{"compound": "hexagonal calcium copper antimonide (CaCuSb)", "space_group": "P6₃/mmc, No. 194", "method": "HSE03+SOC", "computed bandgap [eV]": 0.00}